{"formula": "OH-terminated α-cristobalite SiO2(101) with 4.9 single Si-OH groups per nm²", "case": "band of the symmetric In-C stretch of CH3 bonded to In (one mode per cell) at the reacting site after the step Hf-O-H* + InMe3 → Hf-O-InMe2* + CH4 (earlier: HfCl4 binds at O-H and loses Cl as HCl, then H2O replaces the grafted group's Cl with OH, releasing HCl (three times)), 1.6 nm² cell", "xc": "GGA-PBEsol", "remark": "such values missed their lab check in r2SCAN+rVV10; noisy force constants; the product may have lower forms", "band position (harmonic approximation) [cm-1]": 478}